Computed values

crystal	symmetry	system	method	work function Φ [eV]
La₅IrGa₂(010) slab	Pbam, no. 55	18.1 Å thick film	hybrid DFT (HSE06)	2.68
Ag₂Cu₅(100) slab	I4/mmm, no. 139	6.9 Å thick film	BLYP	3.75
IrNiSi(110) slab	F4̄3m, no. 216	11.5 Å thick film	BLYP	4.69
Pd4AuIn	C2/m	(100) surface, 4.2 Å film	HISS	4.16
AuCu₅(100) slab	Cmmm, no. 65	3.7 Å thick film	hybrid DFT (HSE06)	4.69
Mn₂RuSn(110) slab	F4̄3m, no. 216	4.3 Å thick film	DFT (r2SCAN)	4.34
RuIr₂NiAl₄(110) slab	P4mm, no. 99	10.5 Å thick film	optB86b-vdW	5.06
Au6Cu5In	-	(001) film, about 13 Å thick ({110} on the underlying cubic axes), with Pt for the outermost Au	hybrid DFT (HSE06)	4.96